Computed values

Pt2ZnNa2O6 (C2/m) (temp. 300 K) was studied in r2SCAN, where its median mean free path of heat-carrying phonons equals 28 nm, its median speed of heat-carrying phonons equals 3.0 km/s and its median relaxation time τ of the heat carriers equals 9.1 ps.

anatase HfO2 was studied in HSE06, where its ε_inf equals 3.65, its refractive index n equals 1.91, its n_max − n_min equals 0.014, its normal-incidence reflectance below the band gap equals 0.098 and its electronic polarisability equals 4.71 Å³ per formula unit. Experimentally, HfO2 (phase not stated) has an electronic permittivity of 4 (refractive index squared) and a refractive index of 2.122 (at 589 nm).

PaRbCs2Se4 (P2/m) (temp. 300 K) was studied in r2SCAN+rVV10, where its lattice thermal conductivity equals 0.69 W m⁻¹ K⁻¹, its lattice contribution to thermal conductivity in the isotopically pure limit equals 0.69 W m⁻¹ K⁻¹, its lattice thermal conductivity including grain-boundary scattering (100 nm grains) equals 0.62 W m⁻¹ K⁻¹, its phonon thermal diffusivity D_ph equals 0.62 mm²/s, its isochoric heat capacity per unit volume equals 1.10 MJ/(m³ K) and its specific-heat-weighted anharmonic phonon linewidth in percent of frequency equals 6.4.

Within r2SCAN+SOC, free carriers (electrons) in SrBa8B6N12 (Pm-3m) is found to have a (PF/τ)_max (300 K, abs(S) ≥ 100 μV/K) of 10 ×10¹⁰ W/(m K² s).

CaH2P2O7 (C2/c) (temp. 600 K) was studied in r2SCAN, where its 50% thermal conductivity accumulation frequency equals 55 1/cm and its 90% thermal conductivity accumulation frequency equals 220 1/cm.

Free carriers (electrons) in CdTl2GeTe4 (I-42m) was studied in HSE06+SOC, where its Seebeck coefficient at 600 K and a carrier concentration of 1e+18 cm⁻³ equals -558 uV/K, its Seebeck coefficient at 600 K and a carrier concentration of 1e+19 cm⁻³ equals -385 uV/K, its Seebeck coefficient at 600 K and a carrier concentration of 1e+20 cm⁻³ equals -201 uV/K and its Seebeck coefficient at 600 K and a carrier concentration of 1e+21 cm⁻³ equals -62 uV/K.

BaVN2 (Cmce) was studied in HSE06, where its ε_inf equals 8.31, its refractive index n equals 2.88, its n_max − n_min equals 0.677, its normal-incidence reflectance below the band gap equals 0.235 and its electronic polarisability equals 11.2 Å³ per formula unit.

Holes in AuNaF4 (I4/mcm) was studied in HSE06+SOC, where its Seebeck coefficient at 600 K and a carrier concentration of 1e+18 cm⁻³ equals 846 uV/K, its Seebeck coefficient at 600 K and a carrier concentration of 1e+19 cm⁻³ equals 648 uV/K, its Seebeck coefficient at 600 K and a carrier concentration of 1e+20 cm⁻³ equals 450 uV/K and its Seebeck coefficient at 600 K and a carrier concentration of 1e+21 cm⁻³ equals 255 uV/K.

Within r2SCAN, LaGeS3 (P2_1/c) is found to have an RMS atomic displacement (La, a axis, 298 K) of 0.107 angstrom, a root mean square displacement (RMSD) of La along the crystallographic b axis at 298 K of 0.095 angstrom, a square root of the c-axis mean-square displacement (MSD) of La at 298 K of 0.104 angstrom, an RMS atomic displacement (Ge, a axis, 298 K) of 0.098 angstrom, a root mean square displacement (RMSD) of Ge along the crystallographic b axis at 298 K of 0.097 angstrom and a square root of the c-axis mean-square displacement (MSD) of Ge at 298 K of 0.103 angstrom.

Within r2SCAN, ZnMg3O4 (R-3m) (temp. 600 K) is found to have an a-axis lattice thermal conductivity of a single 100 nm grain of 6.7 W m⁻¹ K⁻¹, a lattice contribution to the thermal conductivity along b within one grain of size 100 nm of 6.7 W m⁻¹ K⁻¹ and an intragranular κ_lat along the c axis (grain size 100 nm) of 3.1 W m⁻¹ K⁻¹.

ThSc3Rb3Te8 (R-3m) (temp. 300 K) was studied in r2SCAN+rVV10, where its median mean free path of heat-carrying phonons equals 16 nm, its median speed of heat-carrying phonons equals 1.5 km/s and its median relaxation time τ of the heat carriers equals 12 ps.

Within r2SCAN+rVV10, stannite-type HgCu2SiTe4 is found to have a one-dimensional r.m.s. amplitude of vibration of copper atoms at 298 K of 0.133 angstrom, a one-dimensional r.m.s. amplitude of vibration of mercury atoms at 298 K of 0.150 angstrom, a one-dimensional r.m.s. amplitude of vibration of silicon atoms at 298 K of 0.101 angstrom and a one-dimensional r.m.s. amplitude of vibration of tellurium atoms at 298 K of 0.108 angstrom.